hydroxylated monoclinic ZrO2(-111), with 4.5 bridging OH per nm², reaction [C4H9S]* + HfCl4 → Cl* + [C4H9S]HfCl3 at a full inhibitor layer of butanethiol (bound by BuSH + OH* → C4H9S* + H2O; 3.0 per nm²), 1.33 nm² cell, gas at 10 Pa
functional: transition-state theory on optB88-vdW//r2SCAN+rVV10
remark: not checked against measurements; no saddle was found; the adsorbed product is only the whole precursor, with a bridging ligand; the products lie above the transition state; with estimated vibrations
log10(net TOF / s⁻¹) at 150 °C, without competing reactions: -18.9
log10(net TOF / s⁻¹) at 250 °C, without competing reactions: -11.5
log10(net TOF / s⁻¹) at 350 °C, without competing reactions: -6.5

α-cristobalite SiO2(101) slab bearing 4.9 single silanols (≡Si-OH) per square nanometer of surface, band of the O-H stretch of OH bonded to Hf (the 3rd highest in wavenumber of 3 such; one mode per cell) at the reacting site before the step Hf-O-H* + SiCl4 → Hf-O-SiCl3* + HCl (earlier: HfCl4 binds at O-H and loses Cl as HCl, then H2O replaces the grafted group's Cl with OH, releasing HCl (three times)), A_cell = 1.6 nm²
functional: DFT-PBEsol
remark: not checked against measurements; rough, from few k-points
IR intensity per cell summed over both in-plane directions: 51 km/mol

monoclinic HfO2, hafnium-site arsenic (AsHf), charge 0, spin 1/2, about C1 symmetry, nucleus: O with 1 As at 1.80 Å and 2 Hf at 2.16 to 2.21 Å, 1.8 Å from the atom with the most spin
functional: r2SCAN on HSE06 geometries
remark: this charge is never the stable one; in a test radical the isotropic part was over 25% off the all-electron value
isotropic ¹⁷O HFCC: -47.4 MHz
A_dip(¹⁷O) (A∥ = A_iso + 2A_dip): -16.2 MHz

Si2Cl6 on Si-terminated hexagonal MoSi2(10-11)
functional: detailed balance with unit sticking on optB88-vdW//rev-vdW-DF2
remark: the same calculation in rev-vdW-DF2 missed its lab check on binding energies
log10 of the thermal desorption rate constant k_des in s⁻¹ at 200 °C: 9.9
log10 of the thermal desorption rate constant k_des in s⁻¹ at 300 °C: 11.0
log10 of the thermal desorption rate constant k_des in s⁻¹ at 400 °C: 11.8

reaction Ni(CH2CHCH2)(Cp)* → Ni(CH2CHCH2)* + (Cp)* on Ni/Si-terminated NiSi(010) (axes b < a < c)
functional: rev-vdW-DF2
remark: this method missed its lab check; the path may rise further; only an estimate, as no saddle converged
activation energy from the adsorbed reactant: 0.09 eV
TS energy vs. gas-phase reactant: -2.05 eV

bare platinum(111), reaction MoF6 → MoF5* + F*, slab cell with a surface area of 1.07 nm²
functional: rev-vdW-DF2//r2SCAN+rVV10
remark: r2SCAN+rVV10 missed its lab check on barriers; a higher saddle may lie on the way; its electronic state is in doubt
ETS relative to the separated reactants: 0.68 eV

amorphous InGaZnO_x (In/Ga/Zn molar ratio 5/1/3), Zn atom (bonded to 4 O; 3.81 Å from the defect) at interstitial H (charge +1; as a hydroxyl; nearest metals Zn at 2.3 Å, Zn at 2.6 Å, In at 2.6 Å, In at 2.6 Å and Ga at 2.8 Å)
functional: DFT (r2SCAN)
remark: not checked against measurements; a learned potential made the glass; without the cell's charged background, about 0.2 eV higher per unit of positive charge; with the core hole its sign may differ
Zn 1s binding energy shift in the initial-state approximation, relative to the Zn mean in the pristine film: 0.11 eV
initial-state zinc 1s core-electron binding energy minus that of the same atom without the defect: -0.08 eV

non-crystalline Nb2O5, one Ne atom, diffusion bottleneck of a single cell, in an Nb5O5 ring, centered 2.13 Å from the closest atom of the guest-free glass, closest contact d(Ne–O) = 2.33 Å
functional: rev-vdW-DF2 on r2SCAN+rVV10 geometries
remark: not checked against measurements; a learned potential made the glass
activation energy for permeation, from the gas phase to the top of the easiest path through the glass: 0.82 eV
diffusion barrier (highest point on the lowest-barrier path through the glass, relative to the lowest-energy site): 0.86 eV